{"compound": "gas-phase abstraction Ru(CH3)Cp(CO)2 + OH → Ru(CH2)Cp(CO)2 + H2O", "method": "ωB97X-D3(BJ)", "Hirshfeld charge on the Ru in the first product [e]": 0.33, "O-H distance (new bond in the second product) [Å]": 0.96, "O-H Mayer bond order (new bond in the second product)": 1.00, "Hirshfeld charge on the O in the second product [e]": -0.33}
{"compound": "vapor-phase conversion of RuOF4 and CH3 into RuOF3 and CH3F by an abstraction mechanism", "method": "ωB97X-D3(BJ)", "Hirshfeld charge on the Ru in the first product [e]": 0.94, "C-F distance (new bond in the second product) [Å]": 1.39, "C-F Mayer bond order (new bond in the second product)": 0.86, "Hirshfeld charge on the C in the second product [e]": -0.01}
{"compound": "the gas-phase reaction Ru(C2H5)Cp(CO)2 + Si(O)(OSiH3)3 → Ru(C2H4)Cp(CO)2 + Si(OH)(OSiH3)3", "system": "second reactant: a molecular model of a non-bridging oxygen, which is an Si-O radical; surface modeled: silica", "method": "ωB97X-D3(BJ)", "Hirshfeld charge on the Ru in the first product [e]": 0.32, "O-H distance (new bond in the second product) [Å]": 0.96, "O-H Mayer bond order (new bond in the second product)": 0.93, "Hirshfeld charge on the O at the reaction site in the second product [e]": -0.31}
{"compound": "gas-phase abstraction Ru(dmbd)(CO)3 + CH3 → Ru(CH3C(CH2)C(CH2)CH2)(CO)3 + CH4", "system": "dmbd: 2,3-dimethylbutadiene", "method": "ωB97X-D3(BJ)", "Hirshfeld charge on the Ru in the first product [e]": 0.29, "C-H distance (new bond in the second product) [Å]": 1.10, "C-H Mayer bond order (new bond in the second product)": 1.00, "Hirshfeld charge on the C in the second product [e]": -0.17}